Computed values

Cl₂Cs (space group C2/m, no. 12) was studied in PBEsol, where its lowest zone-centre optic mode frequency (negative when imaginary) equals 20.28 cm-1.

Ca2Cd3Se4Te (space group Cm) (+0.75% uniaxial strain along [100]) was studied in HSE06, where its length of lattice vector a equals 13.21 angstrom, its unit-cell parameter b equals 5.881 angstrom, its unit-cell edge length c equals 9.280 angstrom, its calculated density equals 5.587 g/cm^3, its average nearest-neighbor distance ⟨d_NN⟩ equals 2.826 angstrom and its minimum first-shell distance around Cd equals 2.713 angstrom.

Within r2SCAN, CuMnNi (space group I4mm, no. 107) is found to have a V/N of 12.0 Å^3/atom.

Within r2SCAN+D3(BJ)-ATM, Na3TaSe4 (space group I-42m) (remark: without LO-TO splitting) is found to have a top zone-centre optical mode of 278 cm-1.

ordered Mg₀.₅Zn₀.₅La (space group P4/mmm, no. 123) was studied in PBEsol, where its enthalpy of formation equals -0.19 eV atom⁻¹.

Within PBEsol, MgO₅Sr₄ (space group I4/mmm, no. 139) is found to have a bulk modulus of 94 GPa.

AlS₆ScZn₃ (space group R3m, no. 160) was studied in rVV10, where its lowest zone-centre optic mode frequency (negative when imaginary) equals 38.89 cm-1.

Within PET-OMat-S (machine-learned potential), Br₃GaRb (space group C2/m, no. 12) is found to have a highest zone-center phonon frequency of the computed cell of 295.8 cm-1.

Within PBEsol, CdNbPd₂ (space group P4/mmm, no. 123) is found to have a near-Fermi-level density of states (DOS, window half-width ≈ 0.2 eV) of 0.490 states/eV per atom, a mean carrier speed at the Fermi energy of 5.409 10⁵ m/s, an isotropic shear modulus μ (Hill approximation) of 67.86 GPa, a Young's modulus (Voigt–Reuss–Hill average) of 179.5 GPa, a C11 of 286.5 GPa and a C12 of 88.68 GPa.

Within HSE06, KNb₃O₉Rb₂ (space group P3m1, no. 156) is found to have a calculated E_g of 3.88 eV.

Within PBEsol, GeNbPd (space group P6̄m2, no. 187) (on the lattice of HfPdGe) is found to have a resistivity–mean free path product in the basal plane of 14.42 10⁻¹⁶ Ω m² and a c-axis resistivity scaling figure of merit (ρ_0λ) of 10.19 10⁻¹⁶ Ω m².

Within PBEsol, AlIn₂N₄Sc (space group Cmmm, no. 65) (remark: doubtful) is found to have an average electronic part of the relative permittivity of 8.683 and a directionally averaged long-wavelength refractive index of 2.947.

Ca₂CsP₂Rb (space group P4mm, no. 99) was studied in PBEsol, where its V/N equals 32.8 Å^3/atom.

La2YCu3O6 (space group C2/m) was studied in r2SCAN+D3(BJ)-ATM (remark: doubtful: it includes the strain energy of another functional's geometry), where its mixing energy relative to LaCuO₂ and YCuO₂ in the R3̄m structure equals 8.212 meV atom⁻¹.

HgK₂Se₄Si (space group I4̄2m, no. 121) (-1.2% uniaxial strain along [001]) was studied in PBEsol, where its static ε_r equals 10.8.

AgCu₂Nb (space group P4/mmm, no. 123) was studied in PBEsol, where its V/N equals 14.3 Å^3/atom.

AsErOZn (space group R3̄m, no. 166) (on the lattice of LaZnAsO) was studied in PBEsol, where its average nearest-neighbor distance ⟨d_NN⟩ equals 2.345 angstrom and its mean Er-site bond distance (CN = 4) equals 2.342 angstrom.

Within BEEF-vdW, ordered Rb₀.₈K₀.₂H (space group R3̄m, no. 166) (-2% biaxial strain in the (0001) plane) is found to have a V/N of 26.8 Å^3/atom.

Within HSE06, Hf₅Sc (space group P6̄2m, no. 189) is found to have an enthalpy of formation of -0.02 eV atom⁻¹.

Ni₂PbTi (space group Fm3̄m, no. 225) was studied in HSE06, where its V/N equals 14.5 Å^3/atom.

Within r2SCAN, CaCu₄Pd (space group F4̄3m, no. 216) (on the lattice of CaPdAg4) is found to have a lowest zone-centre optic mode frequency (negative when imaginary) of -60.14 cm-1.

Mg₆O₃SSe₂ (space group P1, no. 1) (+3% biaxial strain in the (100) plane) was studied in r2SCAN, where its lowest zone-centre optic mode frequency (negative when imaginary) equals 78.97 cm-1, its average electronic part of the relative permittivity equals 3.987 and its directionally averaged long-wavelength refractive index equals 1.997.

Na₂P₂Th (space group P3̄m1, no. 164) (+1.5% uniaxial strain along [0001]) was studied in LDA+SOC, where its strain energy equals 0.775 meV atom⁻¹ and its stress along the uniaxial loading direction (positive for tension) equals 0.782 GPa.

Mo₃Rh (space group Fm3̄m, no. 225) was studied in MS2, where its V/N equals 15.2 Å^3/atom.